{"compound": "trigonal Al8Sc3Y", "space_group": "P3m1", "method": "DFT-r2SCAN", "electric field gradient Vzz at Y [×10²¹ V/m²]": -0.91, "EFG asymmetry parameter η at the Y site": 0.00}
{"compound": "rhombohedral Pt2TeSe", "space_group": "R3m", "method": "r2SCAN+rVV10", "electric field gradient Vzz at Te [×10²¹ V/m²]": -15.5, "EFG asymmetry parameter η at the Te site": 0.00, "electric field gradient Vzz at Se [×10²¹ V/m²]": -5.61, "EFG asymmetry parameter η at the Se site": 0.00}
{"compound": "orthorhombic GaAgSeS", "space_group": "I2_12_12_1", "method": "DFT-r2SCAN", "electric field gradient Vzz at Ag [×10²¹ V/m²]": 4.76, "EFG asymmetry parameter η at the Ag site": 0.94, "electric field gradient Vzz at Ga [×10²¹ V/m²]": 0.16, "EFG asymmetry parameter η at the Ga site": 0.40, "magnitude of e²qQ/h at the Ga site [MHz]": 0.660, "maximum gallium nuclear quadrupole resonance (NQR) frequency [MHz]": 0.338}
{"compound": "orthorhombic SnAlAgS4", "space_group": "Imma", "method": "DFT-r2SCAN", "electric field gradient Vzz at Sn [×10²¹ V/m²]": -3.50, "EFG asymmetry parameter η at the Sn site": 0.51}
{"compound": "Rb3Mg2PuCl9", "space_group": "P-3m1", "method": "r2SCAN+U", "electric field gradient Vzz at Mg [×10²¹ V/m²]": 0.064, "EFG asymmetry parameter η at the Mg site": 0.16, "magnitude of e²qQ/h at the Mg site [MHz]": 0.308, "maximum magnesium nuclear quadrupole resonance (NQR) frequency [MHz]": 0.092}
{"compound": "orthorhombic Y4GeO8", "space_group": "Pnma", "method": "DFT-r2SCAN", "electric field gradient Vzz at Ge [×10²¹ V/m²]": 3.26, "EFG asymmetry parameter η at the Ge site": 0.28, "magnitude of e²qQ/h at the Ge site [MHz]": 15.4, "maximum germanium nuclear quadrupole resonance (NQR) frequency [MHz]": 2.56}
{"compound": "monoclinic Ga2CuSc8", "space_group": "C2/m", "method": "DFT-r2SCAN", "electric field gradient Vzz at Cu [×10²¹ V/m²]": -1.50, "EFG asymmetry parameter η at the Cu site": 0.45, "magnitude of e²qQ/h at the Cu site [MHz]": 8.01, "maximum copper nuclear quadrupole resonance (NQR) frequency [MHz]": 4.13, "electric field gradient Vzz at Ga [×10²¹ V/m²]": 3.54, "EFG asymmetry parameter η at the Ga site": 0.84}
{"compound": "monoclinic Sn7Ga2Ba3", "space_group": "P2/m", "method": "DFT-r2SCAN", "electric field gradient Vzz at Ga [×10²¹ V/m²]": -0.72, "EFG asymmetry parameter η at the Ga site": 0.92, "magnitude of e²qQ/h at the Ga site [MHz]": 3.00, "maximum gallium nuclear quadrupole resonance (NQR) frequency [MHz]": 1.70}
{"compound": "monoclinic InAu2Ag4", "space_group": "C2/m", "method": "DFT-r2SCAN", "electric field gradient Vzz at Ag [×10²¹ V/m²]": -6.02, "EFG asymmetry parameter η at the Ag site": 0.97, "electric field gradient Vzz at In [×10²¹ V/m²]": 24.5, "EFG asymmetry parameter η at the In site": 0.77, "magnitude of e²qQ/h at the In site [MHz]": 457, "maximum indium nuclear quadrupole resonance (NQR) frequency [MHz]": 72.4}
{"compound": "CrB", "space_group": "Pnma", "method": "DFT-r2SCAN", "electric field gradient Vzz at Cr [×10²¹ V/m²]": 1.33, "EFG asymmetry parameter η at the Cr site": 0.69, "magnitude of e²qQ/h at the Cr site [MHz]": 4.84, "maximum chromium nuclear quadrupole resonance (NQR) frequency [MHz]": 2.60, "electric field gradient Vzz at B [×10²¹ V/m²]": 0.12, "EFG asymmetry parameter η at the B site": 0.56}
{"compound": "orthorhombic Zn2ICl3", "space_group": "Pmm2", "method": "r2SCAN+rVV10", "electric field gradient Vzz at I [×10²¹ V/m²]": -45.4, "EFG asymmetry parameter η at the I site": 0.14, "magnitude of e²qQ/h at the I site [MHz]": 755, "maximum iodine nuclear quadrupole resonance (NQR) frequency [MHz]": 226}
{"compound": "rhombohedral GaInAsP", "space_group": "R3m", "method": "r2SCAN+rVV10", "electric field gradient Vzz at In [×10²¹ V/m²]": -0.36, "EFG asymmetry parameter η at the In site": 0.00, "magnitude of e²qQ/h at the In site [MHz]": 6.81, "maximum indium nuclear quadrupole resonance (NQR) frequency [MHz]": 1.14, "electric field gradient Vzz at Ga [×10²¹ V/m²]": -0.67, "EFG asymmetry parameter η at the Ga site": 0.00}
{"compound": "BaCd(SO4)2", "space_group": "C2/m", "method": "DFT-r2SCAN", "electric field gradient Vzz at S [×10²¹ V/m²]": -0.75, "EFG asymmetry parameter η at the S site": 0.33, "magnitude of e²qQ/h at the S site [MHz]": 1.26, "maximum sulfur nuclear quadrupole resonance (NQR) frequency [MHz]": 0.639}
{"compound": "monoclinic RhFrF4", "space_group": "C2/c", "method": "DFT-r2SCAN", "electric field gradient Vzz at Fr [×10²¹ V/m²]": -1.84, "EFG asymmetry parameter η at the Fr site": 0.87, "electric field gradient Vzz at Rh [×10²¹ V/m²]": -13.0, "EFG asymmetry parameter η at the Rh site": 0.01}
{"compound": "Ca2ZnMoN4", "space_group": "Pmn21", "method": "DFT-r2SCAN", "electric field gradient Vzz at Ca [×10²¹ V/m²]": -3.18, "EFG asymmetry parameter η at the Ca site": 0.21, "magnitude of e²qQ/h at the Ca site [MHz]": 3.14, "maximum calcium nuclear quadrupole resonance (NQR) frequency [MHz]": 0.669, "electric field gradient Vzz at Zn [×10²¹ V/m²]": 1.43, "EFG asymmetry parameter η at the Zn site": 0.99}
{"compound": "tetragonal NiCo2Ge", "space_group": "P4/mmm", "method": "DFT-r2SCAN", "electric field gradient Vzz at Co [×10²¹ V/m²]": 4.96, "EFG asymmetry parameter η at the Co site": 0.12, "magnitude of e²qQ/h at the Co site [MHz]": 50.3, "maximum cobalt nuclear quadrupole resonance (NQR) frequency [MHz]": 10.8, "electric field gradient Vzz at Ni [×10²¹ V/m²]": -5.00, "EFG asymmetry parameter η at the Ni site": 0.00}
{"compound": "cubic Cr4GeTe8", "space_group": "F-43m", "method": "r2SCAN+rVV10", "electric field gradient Vzz at Cr [×10²¹ V/m²]": -1.10, "EFG asymmetry parameter η at the Cr site": 0.02, "magnitude of e²qQ/h at the Cr site [MHz]": 4.00, "maximum chromium nuclear quadrupole resonance (NQR) frequency [MHz]": 2.00, "electric field gradient Vzz at Ge [×10²¹ V/m²]": 0.00}
{"compound": "monoclinic ZnCuSr", "space_group": "C2/m", "method": "DFT-r2SCAN", "electric field gradient Vzz at Sr [×10²¹ V/m²]": 3.55, "EFG asymmetry parameter η at the Sr site": 0.10, "magnitude of e²qQ/h at the Sr site [MHz]": 26.2, "maximum strontium nuclear quadrupole resonance (NQR) frequency [MHz]": 4.36, "electric field gradient Vzz at Cu [×10²¹ V/m²]": 3.87, "EFG asymmetry parameter η at the Cu site": 0.95}
{"compound": "rhombohedral Sn2Pd4MgSc", "space_group": "R-3m", "method": "DFT-r2SCAN", "electric field gradient Vzz at Sc [×10²¹ V/m²]": -0.03, "electric field gradient Vzz at Mg [×10²¹ V/m²]": 0.12, "EFG asymmetry parameter η at the Mg site": 0.00, "magnitude of e²qQ/h at the Mg site [MHz]": 0.555, "maximum magnesium nuclear quadrupole resonance (NQR) frequency [MHz]": 0.166}
{"compound": "trigonal Mo2TmCsO8", "space_group": "P-3m1", "method": "DFT-r2SCAN", "electric field gradient Vzz at Cs [×10²¹ V/m²]": -4.55, "EFG asymmetry parameter η at the Cs site": 0.00, "magnitude of e²qQ/h at the Cs site [MHz]": 0.377, "maximum cesium nuclear quadrupole resonance (NQR) frequency [MHz]": 0.081, "electric field gradient Vzz at Mo [×10²¹ V/m²]": 1.92, "EFG asymmetry parameter η at the Mo site": 0.00}
{"compound": "orthorhombic In2Mg", "space_group": "Cmcm", "method": "DFT-r2SCAN", "electric field gradient Vzz at Mg [×10²¹ V/m²]": -0.27, "EFG asymmetry parameter η at the Mg site": 0.85, "magnitude of e²qQ/h at the Mg site [MHz]": 1.30, "maximum magnesium nuclear quadrupole resonance (NQR) frequency [MHz]": 0.352}
{"compound": "Hg5I2", "space_group": "C2/m", "method": "r2SCAN+rVV10", "electric field gradient Vzz at I [×10²¹ V/m²]": 48.6, "EFG asymmetry parameter η at the I site": 0.25, "magnitude of e²qQ/h at the I site [MHz]": 809, "maximum iodine nuclear quadrupole resonance (NQR) frequency [MHz]": 240}
{"compound": "Y3Mg3CuGa2", "space_group": "P-62m", "method": "DFT-r2SCAN", "electric field gradient Vzz at Y [×10²¹ V/m²]": -5.07, "EFG asymmetry parameter η at the Y site": 0.86, "electric field gradient Vzz at Mg [×10²¹ V/m²]": -0.06, "EFG asymmetry parameter η at the Mg site": 0.86, "magnitude of e²qQ/h at the Mg site [MHz]": 0.287, "maximum magnesium nuclear quadrupole resonance (NQR) frequency [MHz]": 0.078}
{"compound": "trigonal YSrNaCl6", "space_group": "P-31c", "method": "r2SCAN+rVV10", "electric field gradient Vzz at Na [×10²¹ V/m²]": 0.191, "EFG asymmetry parameter η at the Na site": 0.00, "magnitude of e²qQ/h at the Na site [MHz]": 0.482, "maximum sodium nuclear quadrupole resonance (NQR) frequency [MHz]": 0.241, "electric field gradient Vzz at Sr [×10²¹ V/m²]": 2.97, "EFG asymmetry parameter η at the Sr site": 0.00}